First-principles data

| formula | system | theory | remark | result |
|---|---|---|---|---|
| parallel bilayer of Bi2Se3 in AbCaB AbCaB stacking | sites labeled bottom to top, uppercase for anions and lowercase for cations | r2SCAN+rVV10 | not checked against measurements | energy relative to AbCaB CaBcA stacking 20.16 meV per unit cell |
| interstitial Mn in amorphous HfSiO4 | charge state q = 0, arithmetic mean over cells | HSE06 on r2SCAN geometries | not checked against measurements; a learned potential made the glass; a lower path may be missing | Em (10 Å, from lowest-energy site) 2.10 eV |
| aqueous oxidation of the Si-Si bond of Si(OH)3-SiH2CH3 (a cluster model of carbon-doped silicon) by H2O2 | microsolvated by 3 additional H2O, c(etchant) = 1 mol/L, oxidation in multiple steps | PBE0-D3(BJ)/SMD//B3LYP-D4 | this method missed its lab check | ΔG‡ at 25 °C (maximum rise in G from the reactants or any prior minimum) 91.0 kJ/mol; log10 of the per-bond transition state theory rate in s⁻¹ at 25 °C in 1 M etchant -3.1 |
| amorphous InGaZnO_x (In/Ga/Zn molar ratio 3/1/1) | Zn atom (bonded to 5 O at 1.92 to 2.23 Å), pristine, quenched model 7 | LAK on r2SCAN geometries | such values missed their lab check; a learned potential made the glass | nuclear quadrupole coupling constant C_Q of ⁶⁷Zn -28.2 MHz |